Calculated properties

When interstitial Mg in B-Ta2O5 in C2/c is calculated with HSE06 (remark: this charge state isn't settled), the shortest Mg–O bond length, q = +2 is 1.96 Å. When F_i at the Al3Sc(111)/TiN(111) CSL interface (N-terminated TiN) (one solute atom per 0.87 nm², matched at 1:4 surface cells, rotated by 0°, TiN strained by -3.4% and -3.4%) is calculated with RPBE (remark: not checked against measurements; an idealized interface, with no sites tried inside the TiN), the E_seg at the most stable site, relative to a bulk Al3Sc interstitial site (negative = bound) is -0.92 eV.